Computed values

Cu3TeS3Cl (R3m)
functional: DFT (r2SCAN)
formation enthalpy: -0.31 eV/atom

nickel iron chloride NiFe<sub>2</sub>Cl<sub>8</sub> (C2/m, no. 12)
functional: r2SCAN+U
formation enthalpy: -1.00 eV/atom

calcium bismuth oxide Ca<sub>5</sub>Bi<sub>3</sub>O<sub>12</sub> (P-62m, no. 189)
functional: DFT (r2SCAN)
net spin moment: 0.00 μ_B/atom

SnNaTeI (P4/nmm, no. 129)
functional: hybrid DFT (HSE06)
theoretical lowest direct bandgap: 0.69 eV

Cr<sub>2</sub>Ca<sub>3</sub>Si<sub>3</sub>O<sub>12</sub> (Ia-3d, no. 230)
functional: r2SCAN+U
net spin moment: 0.00 μ_B/atom

CoVO3 (C2/m)
functional: DFT (r2SCAN)
maximum local magnetic moment: 2.45 μB
saturation magnetisation μ_0M_s: 0.00 T
magnetic energy difference ΔE = E<sub>other</sub> − E<sub>FM</sub> (lowest-energy other order): -46 meV per magnetic atom

L21 SnTiRu<sub>2</sub>, temperature: 300
functional: a constant relaxation time in r2SCAN with spin-orbit coupling
undoped Seebeck coefficient at 300 K: 157 uV/K

YbSr<sub>2</sub>SbO<sub>6</sub> (P2<sub>1</sub>/c, no. 14)
functional: DFT (r2SCAN)
mean atomic volume: 13.8 A^3/atom